Computed values

crystal  space group  method  result
Ta3Fe8Al  P3m1  DFT (r2SCAN)  Al atomic magnetic moment μ(Al) -0.10 Bohr magnetons
yttrium copper selenide (Y₂Cu₂Se)  No. 166  DFT (r2SCAN)  real part of the dielectric constant at a wavelength of 633 nm -5.0; imaginary part of the relative permittivity at 633 nm 4.8
silver tungsten selenide (Ag₂WSe₄)  No. 121  r2SCAN+rVV10  electron effective mass m* 1.60 m_e
ZrTi₂Bi intermetallic  No. 63  DFT (r2SCAN)  N(E_F) including spin-orbit coupling 0.51 per eV per atom
Cs5Pb2S4  C2/m  r2SCAN+rVV10  ħω_p 1.44 eV; v_F,rms 6.88 ×10⁵ m/s; ρλ 163 ×10⁻¹⁶ Ω m²; ħω_p,min 0.08 eV; maximum plasma energy ħω_p 2.49 eV; ρλ product along the best axis 54.6 ×10⁻¹⁶ Ω m²
bismuth antimonide (Bi₃Sb)  No. 25  r2SCAN+rVV10  interband contribution to ε_2 at 3 eV 9.0; interband contribution to ε_2 at 5 eV 3.2
Cs2Ba2US6  C2/m  r2SCAN+rVV10 shifted to the HSE06 gap  long-wavelength limit of the optical refractive index n_∞ 2.08; high-frequency dielectric constant ε_∞ 4.32; n at 589 nm 2.23; birefringence in the long-wavelength limit 0.088; Δn(589 nm) 0.129; energy at which direct absorption first reaches 1 per micrometre 2.79 eV
sodium mercury fluoride (Na₅HgF₈)  No. 82  DFT (r2SCAN)  NN Hg–F separation 2.13 angstrom; NN Na–F separation 2.24 angstrom
Eu₂CdZn intermetallic  No. 123  DFT (r2SCAN)  average interband contribution to Im(ε) in the 800–2500 nm range 35
rubidium lead tin sulfide (Rb₂PbSn₂S₄)  No. 12  r2SCAN+rVV10  Bader partial charge averaged over Rb sites 0.81 e; Bader partial charge averaged over Pb sites 1.06 e; Bader partial charge averaged over Sn sites 0.86 e; Bader partial charge averaged over S sites -1.10 e
cesium lithium neptunium bromide (CsLiNpBr₆)  No. 163  r2SCAN+U  occupation n_5p per Cs atom 6.0; centre of gravity of the occupied Cs 5p states with respect to the top of the valence band -6.57 eV; occupation n_6d per Np atom 2.2; occupation n_5f per Np atom 3.8; centre of gravity of the occupied Np 5f states with respect to the top of the valence band -0.82 eV; occupation n_4p per Br atom 5.4
FrHCl₆  No. 12  r2SCAN+rVV10  in-plane electron mass 5.4 m_e; electron effective mass m_n* (density of states) 14 m_e; effective density of states at the conduction band edge at 300 K 1.3e+21 cm^-3; E_CB2 − E_CB1 1.05 eV; valence-band hole effective mass 6.4 m_e; in-plane hole effective mass 5.5 m_e
calcium iridium phosphide (Ca₂Ir₂P)  No. 15  DFT (r2SCAN)  NN Ir–P separation 2.33 angstrom; NN Ca–Ir separation 2.98 angstrom
Ag₂BiGeS₄  No. 31  r2SCAN+rVV10  heat of formation -0.21 eV per atom
bismuth tungsten oxide (Bi₃WO₇)  No. 5  r2SCAN+U  NN W–O separation 1.81 angstrom; NN Bi–O separation 2.18 angstrom
K₂NaSbCl₆  No. 14  r2SCAN+rVV10  m_h* along b 6.3 m_e; effective mass of holes at 16° to the ab-plane normal 9.3 m_e; hole effective mass m_h* at 16° from [100] 26 m_e